Cl substituting for Al at the coincidence interface of Al-terminated θ-CuAl2(001) with TiN(001), one solute atom per 0.72 nm², matched at 1:4 surface cells, rotated by 0°, TiN strained by 0.3% and 0.3% / RPBE (remark: not checked against measurements; an idealized interface, with no sites tried inside the TiN; the solute relaxes over 1 Å off that site) / solute binding energy at the most stable site relative to a substitutional site in bulk CuAl2, negative if bound -0.72 eV
Cu substituting for Al at the coincidence interface of Al-terminated θ-CuAl2(001) with Ti(0001), substituting for Al 0.8 Å from the interface plane, one antisite atom per 1.08 nm², matched at 3:15 surface cells, rotated by 15°, Ti strained by 0.1% and -3.6% / r2SCAN meta-GGA (remark: not checked against measurements; an idealized interface, with no sites tried inside the Ti; the partner has distorted; may not be fully relaxed; the host has moments that may be an artifact; the interface was relaxed in a higher electronic state) / segregation energy from substitutional solution in the CuAl2 bulk (negative when the solute is bound) -0.32 eV
Sn_Al substitution at the CSL Σ5 (310)[001] symmetric tilt boundary in θ CuAl2, one solute atom per 0.91 nm² / RPBE (remark: not checked against measurements) / solute binding energy at the most stable site relative to a substitutional site in bulk CuAl2, negative if bound -0.26 eV
S substituting for Cu at the metastable form of the coincidence interface of Al-terminated θ-CuAl2(001) with Ta-terminated WC-type TaN(0001), substituting on the most compressed Cu site, one solute atom per 1.08 nm², matched at 3:15 surface cells, rotated by 15°, TaN strained by 0.1% and -3.7% / r2SCAN meta-GGA (remark: not checked against measurements; an idealized interface, with no sites tried inside the TaN; the clean interface may be only metastable; the solute relaxes over 1 Å off that site) / segregation energy from substitutional solution in the CuAl2 bulk (negative when the solute is bound) -1.00 eV